{"formula": "an isolated pair of neutral Sc and Cu atoms", "case": "lowest electronic state found, head-on collision, by centre-of-mass energy", "xc": "scalar-relativistic PBE0", "remark": "not checked against measurements", "distance of closest approach at 1000 eV [Å]": 0.514, "distance of closest approach at 3000 eV [Å]": 0.3487}
{"formula": "isolated neutral Al–Cl diatomic system", "case": "b = 0 trajectory on the lowest electronic state found, as a function of relative translational energy", "xc": "scalar-relativistic Hartree-Fock", "remark": "not checked against measurements", "distance of closest approach at 1000 eV [Å]": 0.4143, "distance of closest approach at 3000 eV [Å]": 0.2495}
{"formula": "isolated neutral K–Pd diatomic system", "case": "b = 0 trajectory on the lowest electronic state found, as a function of relative translational energy", "xc": "scalar-relativistic Hartree-Fock", "remark": "not checked against measurements", "distance of closest approach at 1 eV [Å]": 2.174, "distance of closest approach at 3 eV [Å]": 1.891, "distance of closest approach at 10 eV [Å]": 1.587, "distance of closest approach at 30 eV [Å]": 1.326, "distance of closest approach at 100 eV [Å]": 1.041, "distance of closest approach at 300 eV [Å]": 0.809}
{"formula": "isolated neutral Zr–Rh diatomic system", "case": "b = 0 trajectory on the lowest electronic state found, as a function of relative translational energy", "xc": "scalar-relativistic CCSD(T)", "remark": "not checked against measurements", "distance of closest approach at 1000 eV [Å]": 0.675, "distance of closest approach at 3000 eV [Å]": 0.4781}